Computed values

1. zinc telluride (ZnTe) in P63mc, #186: r2SCAN meta-GGA lowest q = 0 optical phonon frequency ν_opt (minus sign if imaginary) 35.51 cm-1
2. As5 Ga1 In5 Sb1 in P3m1, #156: MACE-MPA-0 (machine-learned potential) heat of formation -0.2 eV atom⁻¹
3. Ba2 O6 Sn1 Ti1 in P4/mmm, #123, biaxially strained by -1.5% in the (001) plane: rigid-ion Morse (force field) average volume per atom 13 Å³/atom
4. L12 La3In in Pm-3m: r2SCAN+D3(BJ) calculated VBM–CBM gap 0.0 eV; vs measured: band gap = 0 eV (a metal, no gap)
5. KAlF4 in I-4m2, +3% shear strain between [100] and [001]: DFT (PBE) ΔE vs. the undeformed cell 0.085 meV atom⁻¹, shear component of the stress tensor 0.048 GPa
6. yttrium orthoaluminate (YAlO3) in R32, #155: DFT-LDA (remark: doubtful) directionally averaged hole effective mass (harmonic mean) 1.713 m₀
7. Bi2 Sn1 Te4 in I-4m2, #119, -0.5% strain applied along the [001] axis: DFT (PBE) length of lattice vector a 6.323 Å, lattice parameter c 12.51 Å, calculated density 6.951 g cm⁻³, average distance from each atom to its closest neighbor 3.137 Å, shortest Bi nearest-neighbour distance 3.127 Å, maximum first-shell Bi–neighbour separation r_max 3.162 Å; vs measured: unstrained Bi2 Sn1 Te4 (trigonal, R-3m): density = 7.49 g/cm³ (calculated from lattice parameters)
8. zinc selenide (ZnSe) in P4/nmm, #129: r2SCAN+rVV10 heat of formation -0.6 eV atom⁻¹; vs measured: ZnSe (F-43m): formation enthalpy = -159.1 kJ/mol (298 K)
9. Hg4 Se3 Te1 in P-43m, #215: Stillinger-Weber (force field) average volume per atom 29 Å³/atom
10. Cd3 Cu3 P4 in P-42m, #111, pressurized to 6 GPa: DFT-LDA (remark: doubtful) density of states within about 0.2 eV of the Fermi energy 0.440 states/eV per atom
11. Al1 In1 N2 in R3m, #160: DFT (PBEsol) average volume per atom 13 Å³/atom
12. Hf1 N2 Ti3 in Amm2, #38, biaxially strained by +1% in the (010) plane: r2SCAN+rVV10 density of states within about 0.2 eV of the Fermi energy 0.453 states/eV per atom
13. magnesium metavanadate (MgV2O6) in C2/m, #12, pressurized to 10 GPa: DFT (PBE) directionally averaged hole effective mass (harmonic mean) 2.288 m₀
14. Ga1 Se1 Te1 Tl1 in P3m1, #156, biaxially strained by -1.2% in the (0001) plane: PBE+D3(BJ) average volume per atom 30 Å³/atom
15. dilead molybdate (Pb2MoO5) in C2/m, #12: r2SCAN meta-GGA shortest O nearest-neighbour distance 1.767 Å, maximum first-shell O–neighbour separation r_max 2.315 Å
16. Os in P63/mmc, +0.75% biaxial strain in the (0001) plane: DFT (PBEsol) density of states within about 0.2 eV of the Fermi energy 0.579 states/eV per atom, mean magnitude of the group velocity on the Fermi surface 7.877 10⁵ m/s, ΔE vs. the undeformed cell 4.291 meV atom⁻¹, avg. in-plane stress (+ = tension) 6.548 GPa